Computed values

Cs3Au2I [P4/mmm], S substituting for I, 1 in 4 by DFT (PBEsol) (remark: doubtful: the moment doesn't fit the electron count, so bands are partly filled on this k-mesh) -> total spin moment ms of the cell 0.778 Bohr magnetons, largest local spin magnetic moment μ_spin 0.321 Bohr magnetons
tetragonal Fe3PtNi3 [I4mm], palladium at the nickel position (next to 8 Fe and 4 Ni), 1/15 substitution by r2SCAN meta-GGA -> average DOS within approximately ±0.4 eV of the Fermi level 0.847 states/eV per atom, spin polarisation of the electronic states near the Fermi level -61.56 %, total spin moment ms of the cell 54.63 Bohr magnetons, largest local spin magnetic moment μ_spin 3.024 Bohr magnetons
hexagonal Ca3SiO5 [P6_3mc], neutral vacancy on the silicon sublattice, simulation box of 36 atoms by r2SCAN meta-GGA (remark: doubtful: the cell isn't fully relaxed) -> total spin moment ms of the cell 4 Bohr magnetons, largest local spin magnetic moment μ_spin 0.749 Bohr magnetons
hexagonal Zr4SnC2Se (11-20) [P-6m2], 8.5 Å slab by HSE06 hybrid DFT (remark: doubtful: it includes the strain energy of another functional's geometry) -> E_surf 2.06 J/m²
monoclinic Hf5Te4Se4 [C2/m] by r2SCAN meta-GGA -> average DOS within approximately ±0.4 eV of the Fermi level 0.403 states/eV per atom, mixing energy relative to Hf5Te8 and Hf5Se8 in the C2/m structure 24.80 meV per atom
tetragonal V6Ga2C [I4/mmm] by HSE06 hybrid DFT -> average DOS within approximately ±0.2 eV of the Fermi level 0.590 states/eV per atom
tetragonal La2Ag3CuSn4 [P-4m2] by mBEEF -> average DOS within approximately ±0.4 eV of the Fermi level 0.367 states/eV per atom
beta1-Cu3Al, bismuth at the aluminum position, 1/8 substitution by HSE12s -> average DOS within approximately ±0.4 eV of the Fermi level 0.230 states/eV per atom
trigonal Rh2Pt [P-3m1], neutral platinum-on-rhodium antisite, simulation box of 27 atoms by TM -> average DOS within approximately ±0.4 eV of the Fermi level 1.528 states/eV per atom
BaIr8P4 [I4/m], (110) surface, 7.3 Å film by DFT (PBEsol) -> average DOS within approximately ±0.2 eV of the Fermi level 0.426 states/eV per atom
orthorhombic TiAl2 (010) [Pmmn], 7.5 Å slab by DFT-LDA -> average DOS within approximately ±0.2 eV of the Fermi level 0.803 states/eV per atom
Al3BP2As2 [R3m], neutral B vacancy, 32-atom cell by HSE06 hybrid DFT -> theoretical widest band gap in the vicinity of the Fermi level 0.395 eV, theoretical energy of the lowest unoccupied state relative to the highest occupied state 0.000 eV